{"formula": "a parallel bilayer of GaSe in AbbA AbbA stacking", "case": "under a vertical pressure of 1 GPa, sites lettered from the bottom, anions in capitals", "xc": "rev-vdW-DF2", "remark": "not checked against measurements; sensitive to the choice of valence shells", "energy (enthalpy) relative to AbbA BccB stacking [meV per unit cell]": 117.31, "interlayer spacing between the facing atomic planes [Å]": 3.665}